non-crystalline InGaZnO4, In atom (neighbours O at 2.13, 2.17, 2.19, 2.20 and 2.26 Å; H at 1.97 Å; nearest metal Zn at 3.14 Å; 1.97 Å from the defect) at an O vacancy holding one H (charge +1; as H on metal; the missing O was bonded to 3 In and 1 Ga; nearest metals In at 2.1 Å, In at 2.2 Å, Ga at 2.3 Å, In at 2.3 Å and Ga at 3.3 Å) / HSE06 on r²SCAN geometries (remark: such values missed their lab check, which had only other elements; a learned potential made the glass) / ¹¹⁵In C_Q: -115 MHz / electric-field-gradient (EFG) asymmetry η: 0.18